Calculated properties

According to SCAN, cubic BaSrHfTiO6 (space group #216) has a conduction-band effective mass of 0.67 mₑ.
At the PET-MAD-S 1.6 (machine-learned potential) level, trigonal BiAuPdSn (space group #156) shows a bulk elastic modulus of 77 GPa.
At the PBE level, orthorhombic Pb4Sn2S4TeSe (space group #38) ((001) plane strained biaxially by +1%, remaining dimensions unchanged) shows a conduction-band effective mass of 0.42 mₑ.
According to LDA, rhombohedral HgMnSeTe (space group #166) has a density of states within about 0.2 eV of the Fermi energy of 0.569 states/eV per atom, a spin polarisation near the Fermi level of -33.89 % and a largest single-site spin moment (m_max) of 2.573 μB.
At the SevenNet-l3i5 (machine-learned potential) level, monoclinic Ru2GeSi (space group #4) shows an average volume per atom of 14.1 Å3/atom.
According to optB88-vdW, 8H-carborundum (uniaxial ε_[11-20] = +1.5%, ε⊥ = 0) has a conduction-band effective mass of 0.40 mₑ. Measurements on unstrained SiC (alpha, wurtzite, P63mc) find an electron mass of 0.6 m_e (300 K).
At the HSE06 level, tetragonal Li2NiH4 (space group #139) shows a calculated Eg^dir of 2.425 eV.
According to PBE+D3(BJ), Nb2W2Se7Te (space group Cm) (-3% biaxial strain in the (100) plane) has a length of lattice vector a of 26.44 Å, a b-axis lattice constant of 3.281 Å, a lattice constant c of 5.678 Å, a volumetric mass density of 8.523 g/cm³, an average nearest-neighbor distance of 2.555 Å and a minimum first-shell distance around Te of 2.729 Å.